Q: What does r²SCAN+rVV10 give for C13H10Cl2O3 in P-1, No. 2?
A: The ΔEf is -0.21 eV atom⁻¹.

Task: estimate the r²SCAN result for K3Cu2O4 in Cmcm.
Answer: ΔEf -1.22 eV atom⁻¹

Q: What does r²SCAN give for SrScPt2Ga4 in Amm2, No. 38?
A: The ΔEf is -0.80 eV atom⁻¹.

Q: What does r²SCAN give for Ti10CrSb5 in I422, No. 97?
A: The ΔEf is -0.50 eV atom⁻¹.

Q: What does r²SCAN give for ordered PdIn0.2Al0.8 in P4/mmm, No. 123?
A: The ΔEf is -0.83 eV atom⁻¹.

Q: What does r²SCAN+U give for Ba2CrUO6 in Fm-3m, No. 225?
A: The ΔEf is -3.22 eV atom⁻¹.

Q: What does r²SCAN give for LaMg4Ga2 in Cmmm?
A: The ΔEf is -0.37 eV atom⁻¹.

Task: estimate the r²SCAN result for RaBeH4 in Ama2.
Answer: ΔEf -0.42 eV atom⁻¹

Q: What does r²SCAN+U give for CaMnO2 in Pmmn, No. 59?
A: The ΔEf is -2.61 eV atom⁻¹.

Task: estimate the r²SCAN result for Tl2(BF4)F4 in C222.
Answer: ΔEf -2.34 eV atom⁻¹

Task: estimate the r²SCAN result for TmPd2Si2 in I4/mmm, No. 139.
Answer: ΔEf -0.96 eV atom⁻¹

Q: What does r²SCAN give for Pb2Y2O7 in Fd-3m?
A: The ΔEf is -2.32 eV atom⁻¹.